surface reaction Mo(NH$_{2}$)(OH)(ads) + H(ads) → Mo(NH$_{2}$)(ads) + H$_{2}$O(ads) on Mo/N-terminated β-Mo$_{2}$N(001) by harmonic transition-state theory on rev-vdW-DF2 (remark: this method missed its lab check on barriers; a much lower path may exist) => log10 of the reverse reaction rate per site in s⁻¹ at unit coverages and 300 °C 8.2
elementary step SiH$_{3}$CH$_{3}$* + * → SiH$_{2}$CH$_{3}$* + H* on Ru(0001) by harmonic transition-state theory on r²SCAN+rVV10//rev-vdW-DF2 (remark: the same calculation in rev-vdW-DF2 missed its lab check on barriers; a bond is so stretched that an adsorbate may be little more than its pieces; it probably has a faster way to split; no saddle was found on the path; a reactant or product has no intact minimum) => log10 of the reverse reaction rate per site in s⁻¹ at unit coverages and 300 °C 4.0
SiH$_{4}$(ads) → SiH$_{3}$(ads) + H(ads) on MoSi$_{2}$(112) (tetragonal, Si termination, F precoverage 14.5 nm⁻²), surface cell area 1.24 nm² by harmonic transition-state theory on rev-vdW-DF2 (remark: this method missed its lab check on clean surfaces' barriers; the surface itself rearranges; the layer rearranges into a higher form than its reference, and a lower one may exist; an adsorbed state may be short-lived; the layer has a lower arrangement that the search missed; the barrier may be too high, as the path starts above the reactants' lowest state; the saddle has no imaginary mode on a rigid slab; may include a further rebuilding of the surface) => log10 of the reverse reaction rate per site in s⁻¹ at unit coverages and 300 °C 2.9
reaction SiN(CH3)2* → N(CH3)2* + Si* on Si-terminated tetragonal WSi2(112) by harmonic transition-state theory on r²SCAN+rVV10//rev-vdW-DF2 (remark: the same calculation in rev-vdW-DF2 missed its lab check on barriers; no saddle, as the path falls straight to the products) => log10 of the reverse reaction rate per site in s⁻¹ at unit coverages and 300 °C 7.6
SiI$_{3}$CH$_{3}$* fragmentation step giving CH$_{3}$* + SiI$_{3}$* on an Mo(110) slab by harmonic transition-state theory on optB88-vdW//rev-vdW-DF2 (remark: the same calculation in rev-vdW-DF2 missed its lab check on barriers; it probably has a faster way to split; only an estimate, as no saddle converged; a reactant or product has no intact minimum) => log10 of the reverse reaction rate per site in s⁻¹ at unit coverages and 300 °C -2.7
elementary step CO$_{2}$* → CO* + O* on CO-precovered Rh(111) (6.0 CO/nm²), surface cell area 1.01 nm² by harmonic transition-state theory on RPBE//rev-vdW-DF2 => log10 of the reverse reaction rate per site in s⁻¹ at unit coverages and 300 °C 2.7, log₁₀ of the reaction probability per gas-surface collision at 300 °C, without blocking by the layer -15.5
the reaction Al(acac)(CH3)2* → Al(acac)(CH3)* + CH3* on Al/Sc-terminated Al3Sc(111), acac: acetylacetonate by harmonic transition-state theory on RPBE//rev-vdW-DF2 => log10 of the reverse reaction rate per site in s⁻¹ at unit coverages and 300 °C 5.3, log₁₀ of the surface reaction probability per collision from the gas phase at 300 °C -18.0
rearrangement of adsorbed Ta(NH)Cl$_{4}$ to adsorbed Ta(HCl)NCl$_{3}$ on the N-terminated (10-11) surface of ε-TaN by harmonic transition-state theory on rev-vdW-DF2 (remark: this method missed its lab check on barriers; the barrier may be too low, as DFT didn't follow the whole path; the barrier may be far too high, as the path may not begin at the reactant's lowest pose) => lg(k$_{rev}$/s⁻¹) at 300 °C -0.3